Calculated properties

HSE06 on r2SCAN geometries gives an O atom (bonded to 1 Ga and 2 Zn; to 1 Ga and 3 Zn without the defect; 3.20 Å from the defect) at an O vacancy (charge +2; the missing O was bonded to 2 Ga and 1 Zn; nearest metals Ga at 2.2 Å, Zn at 2.3 Å, Ga at 2.6 Å, Zn at 3.0 Å and Ga at 3.3 Å) in a-InGaZnO4 (low density, 5.24 g/cc) (remark: such values missed their lab check; a learned potential made the glass; the structure isn't a minimum in HSE06; includes a lasting rearrangement of the glass) a nuclear quadrupole coupling constant C_Q of ¹⁷O of 4.42 MHz.